Calculated properties

We ran HSE06 on Ca3Mg2WSi2O12 (I41/acd) and found that its calculated bandgap is 4.24 eV.

When CuGa2O6As (C2/c, monoclinic) is calculated with the study of doping limits (r2SCAN, against HSE06's band edges), the depth of the n-type pinning level below the bottom of the conduction band is 0.76 eV.